Calculated properties

When CH3 adsorbed on Mo(321) in the presence of 1.2 preadsorbed ethylbenzene molecules per nm² (1.67 nm² cell, PhEt: ethylbenzene) is calculated with optB88-vdW//rev-vdW-DF2 (remark: the same calculation in rev-vdW-DF2 missed its lab check on clean surfaces; the clean surface's cell may differ in width), the change in adsorption energy from the clean surface (positive if weaker) is 0.01 eV.